Computed values

Calculations on the Ta-W compound TaW4 (space group I4/mmm) with PET-OMAD-S (machine-learned potential) (remark: without LO-TO splitting) yield a highest Γ-point phonon frequency of 201 cm⁻¹.
With SevenNet-0 (machine-learned potential), we obtain for Ag2NaAsSe4 (space group I-4) (in the unit cell of Ag2CuAsSe4) (remark: without LO-TO splitting) a highest Γ-point phonon frequency of 280 cm⁻¹.
With PET-MAD-S 1.6 (machine-learned potential), we obtain for the Y-Sc-Ag compound YScAg2 (space group P4/mmm) (remark: without LO-TO splitting) a highest Γ-point phonon frequency of 188 cm⁻¹.
Calculations on CsAgPo (space group P4/nmm) (+3% biaxial strain in the (001) plane) with LDA (remark: without LO-TO splitting) yield a highest Γ-point phonon frequency of 92 cm⁻¹.
Calculations on the calcium aluminum arsenide Ca3Al2As4 (space group C2/c) (under biaxial strain of -1.2% in the (010) plane) with PBEsol (remark: without LO-TO splitting) yield a highest Γ-point phonon frequency of 369 cm⁻¹.
With r2SCAN, we obtain for the Ta-Nb compound Ta4Nb3 (space group P6/mmm) (under biaxial strain of -3.6% in the (0001) plane) (remark: without LO-TO splitting) a highest Γ-point phonon frequency of 367 cm⁻¹.
Calculations on ZnNbF6 (space group P312) with PET-OMAD-S (machine-learned potential) (remark: without LO-TO splitting) yield a highest Γ-point phonon frequency of 599 cm⁻¹.
Calculations on the Ti-Pt compound TiPt5 (space group Cmmm) (in the unit cell of TiRu5) with HSE06 (remark: without LO-TO splitting) yield a highest Γ-point phonon frequency of 266 cm⁻¹.